tetragonal SrC2 (I4/mmm, no. 139), (001) biaxial strain, ε = -4.5% by LAK -> energy relative to the unstrained cell 35.85 meV/atom, mean in-plane stress, positive in tension -7.164 GPa
Nb2MoRu (Fm-3m, no. 225) by GGA-PBEsol -> density of states within about 0.2 eV of the Fermi level 0.524 states/eV per atom, mean Fermi velocity 3.640 10⁵ m/s, shear modulus (Hill average) 109.7 GPa, Young's modulus (Hill average) 286.9 GPa, elastic constant C11 457.5 GPa, elastic constant C12 144.5 GPa
NaGeP (P3m1, no. 156) by GGA-PBEsol -> elastic Debye temperature 337.2 K
LiMgZrAu (F-43m, no. 216) by PBE0 -> calculated smallest direct gap 1.197 eV
HfSeTe (P-3m1) by r2SCAN+rVV10 -> volume 27.9 Å³ per atom
Al5N2As3 (Imm2, no. 44), same cell size and shape as Ga5N2As3 by r²SCAN (remark: without LO-TO splitting) -> top optical phonon 671 cm⁻¹
SrO (P63/mmc, no. 194) by HSE06 -> calculated smallest direct gap 4.551 eV [lab value: SrO (phase not stated): smallest direct gap 5.79 eV (2 K, at X)]
Ti3InC (Cmmm) by HSE06 (remark: doubtful: it includes the strain energy of another functional's geometry) -> energy of formation -0.60 eV per atom
wurtzite AlN (P63mc, no. 186), (10-10) biaxial strain, ε = -3.6% by LDA -> calculated band gap 4.59 eV [lab value: unstrained AlN (wurtzite, P63mc): band gap 6.2 eV (298 K)]
Ba2AgSb (R3m, no. 160) by PET-OMat-S (machine-learned potential) -> energy of formation -0.61 eV per atom
Li2SiF6 (P-31m, no. 162) by mBEEF (remark: doubtful) -> hole mass (harmonic mean over directions) 6.873 m_e
Cr2MoVN4 (P3m1, no. 156), ε_biax = +2.4% in the (0001) plane, all other strains zero by LDA -> density of states within about 0.2 eV of the Fermi level 0.601 states/eV per atom
WC-type HfS, (11-20) biaxial strain, ε = +2.4% by LDA -> density of states within about 0.2 eV of the Fermi level 0.054 states/eV per atom
YMoN3 (Ama2), -1.5% biaxial strain in the (010) plane by GGA-PBEsol -> volume 14.1 Å³ per atom
TiRhPt (P63/mmc, no. 194) by PET-MAD-S 1.6 (machine-learned potential) -> shear modulus (Hill average) 59.54 GPa, Young's modulus (Hill average) 162.4 GPa, elastic constant C11 303.4 GPa, elastic constant C12 168.7 GPa, elastic constant C13 127.3 GPa, elastic constant C33 329.1 GPa
ordered YScSe0.5S1.5 (Pm, no. 6) by MACE-MPA-0 (machine-learned potential) -> transverse speed of sound in a polycrystal 3.391 km/s, elastic Debye temperature 407.9 K